## ScO (P63/mmc)
r2SCAN meta-GGA results
net spin moment: 0.00 Bohr magnetons per atom

## ClO3F (R3m)
r²SCAN+rVV10 results
net spin moment: 0.00 Bohr magnetons per atom

## Ba3SiO (R-3, #148)
r2SCAN meta-GGA results
remark: the magnetic order is undecided
net spin moment: 0.00 Bohr magnetons per atom

## Mg6PdO8 (Fm-3m, #225)
HSE06 hybrid DFT results
net spin moment: 0.00 Bohr magnetons per atom

## In2Ga3O6N (Pmma, #51)
r2SCAN meta-GGA results
net spin moment: 0.00 Bohr magnetons per atom

## CoAsS (Pmn21, #31)
r²SCAN+rVV10 results
net spin moment: 0.00 Bohr magnetons per atom

## Ge2Nb4O11S (Pc, #7)
r²SCANh results
net spin moment: 0.00 Bohr magnetons per atom

## Ba4Mn3O10 (Cmce, #64)
r²SCAN+U results
net spin moment: 0.00 Bohr magnetons per atom

## Hg3Se2S (C2, #5)
r²SCAN+rVV10 results
net spin moment: 0.00 Bohr magnetons per atom

## KLiBa2Ag2Po2Te4 (Pmmn, #59)
r²SCAN+rVV10 results
net spin moment: 0.00 Bohr magnetons per atom

## Mg2GeS4 (Pnma)
r2SCAN meta-GGA results
net spin moment: 0.00 Bohr magnetons per atom

## YAg3Te3 (P-31m, #162)
r²SCAN+rVV10 results
net spin moment: 0.00 Bohr magnetons per atom

## Y3AlSi5 (I41md, #109)
DFT (PBEsol) results
net spin moment: 0.00 Bohr magnetons per atom

## NaNbO3 (Cmc21, #36)
r²SCANh results
net spin moment: 0.00 Bohr magnetons per atom

## CdTe3 (Im-3m, #229)
r2SCAN meta-GGA results
net spin moment: 0.00 Bohr magnetons per atom

## Cu2NiTiO4 (C2/c, #15)
r²SCAN+U results
net spin moment: 0.00 Bohr magnetons per atom

## MgSnP2 (P-4m2)
r²SCAN+rVV10 results
net spin moment: 0.00 Bohr magnetons per atom

## HgZnO2 (R-3m, #166)
r2SCAN meta-GGA results
net spin moment: 0.00 Bohr magnetons per atom

## Cu3ZnS4 (P-43m, #215)
r2SCAN meta-GGA results
net spin moment: 0.00 Bohr magnetons per atom

## Tc4C (R-3m, #166)
r2SCAN meta-GGA results
net spin moment: 0.00 Bohr magnetons per atom

## TiPdPb (Pnma, #62)
DFT (PBEsol) results
net spin moment: 0.00 Bohr magnetons per atom

## Cu2Ta2Nb2O11 (C2/c, #15)
r²SCAN+U results
net spin moment: 0.00 Bohr magnetons per atom

## ZnBeTe2 (R3m)
r2SCAN meta-GGA results
net spin moment: 0.00 Bohr magnetons per atom

## CoRu (Pmma, #51)
r2SCAN meta-GGA results
net spin moment: 0.00 Bohr magnetons per atom